DFT results

Compound, Symmetry, Theory, Result
Nb₃MoRu₂, P4/mmm, PBEsol, bulk modulus 246 GPa
ScZrRuGa, P4mm, vdW-DF-cx, N(E) within ~0.2 eV of E_F 0.366 states/eV per atom; average Fermi velocity 3.179 10⁵ m/s